Simulation summary

Task: estimate the r²SCAN result for an In atom (bonded to 5 O and 1 H; to 5 O without the defect; 2.10 Å from the defect) at interstitial H (charge -1; as H on metal; nearest metals In at 1.9 Å, In at 2.1 Å, Ga at 2.8 Å, In at 3.0 Å and Ga at 3.0 Å) in amorphous In-Ga-Zn oxide (In:Ga:Zn = 1:4:1) (remark: such values missed their lab check, which had only other elements; a learned potential made the glass; usually not the lowest form at this charge).
Answer: quadrupole coupling C_Q of ¹¹⁵In 120 MHz and field-gradient asymmetry η 0.20

Q: What does r²SCAN on HSE06 geometries give for a complex of Si at the Ga position and Fe at the Ga position in monoclinic gallia (charge +1, spin 5/2, on the Ga site with 4 O at a mean 1.84 Å and the Ga site with 6 O at a mean 2.00 Å, about Cs symmetry, nucleus: Ga with 4 O at 1.83 to 1.86 Å, 3.28 Å from the atom with the most spin, mean of 2 alike) (remark: the isotropic part lacks core polarization; in a test radical the isotropic part was over 25% off the all-electron value)?
A: The isotropic ⁶⁹Ga hyperfine coupling a is 5.74 MHz and the axial ⁶⁹Ga hyperfine coupling b (A∥ = a + 2b) is 0.79 MHz.

Q: What does RPBE ΔSCF on r²SCAN+rVV10 geometries give for a C atom (bonded to 3 H and N; one of 4 alike) of intact adsorbed W(NtBu)2(NMe2)2 on bare Ru(0001) (coverage 0.63 per nm²) (remark: not checked against measurements; partly dissociated, with a bond stretched by over 18%; at best metastable, as a reacted form is lower)?
A: The core-level C 1s binding-energy shift (relative to C bonded to 3 H and N in gaseous W(NtBu)2(NMe2)2, after adding the adsorbate-free surface's work function) is -0.66 eV.

Task: estimate the PBEsol on HSE06 geometries result for a complex of Ge at the Zr position and Ga at the Zr position in m-zirconium oxide (charge 0, spin 1/2, about C1 symmetry, nucleus: Zr with 7 O at 2.02 to 2.37 Å, 2.37 Å from the atom with the most spin) (remark: a lower, rearranged state exists).
Answer: net spin on the atom (in its Voronoi cell) 0.003 electrons

Q: What does DD-r²SCAN give for a complex of Ni in an interstitial position and a substitutional N dopant in diamond cubic elemental silicon (Fd-3m) (net magnetization 1 μB (q = 0), 0 μB (q = -1))?
A: The transition level above valence band (0/-1) is 0.49 eV and the transition level below conduction band (0/-1) is 0.66 eV.

Q: What does r²SCAN give for near-interfacial O_i defect in an a-HfO<sub>2</sub>/a-In<sub>2</sub>O<sub>3</sub> stack (3.0 Å from interface 2 in a-HfO<sub>2</sub>, coordinated by 3 Hf and 1 O in the 0 charge state and by 3 Hf in the -2 charge state) (remark: one site in one model; one charge is only metastable; the same calculation in HSE06 missed its lab check)?
A: The transition level above valence band of amorphous In2O3 (0/-1) is 1.24 eV.

Q: What does optB88-vdW//rev-vdW-DF2 give for loss of N(CH<sub>3</sub>)<sub>2</sub> from adsorbed Al(N(CH<sub>3</sub>)<sub>2</sub>)(CH<sub>3</sub>O), giving Al(CH<sub>3</sub>O)* + N(CH<sub>3</sub>)<sub>2</sub>* on Al-terminated D023-ZrAl<sub>3</sub>(110) (remark: this method puts whole depositions too far uphill)?
A: The reaction energy (each species adsorbed separately) is 0.04 eV.

Q: What does transition-state theory on PBEsol with r²SCAN+rVV10's prefactor give for a single Co atom adsorbed at the B step edge (triangular microfacet) of Ir(111) (remark: the same calculation in r2SCAN+rVV10 missed its lab check on barriers)?
A: The rate per path of descending the step by a hop (25 °C) is 2.1e+06 s⁻¹, the rate per path of descending the step by a hop (100 °C) is 3.4e+07 s⁻¹, the rate per path of descending the step by a hop (250 °C) is 8.3e+08 s⁻¹ and the rate per path of descending the step by a hop (400 °C) is 4.9e+09 s⁻¹.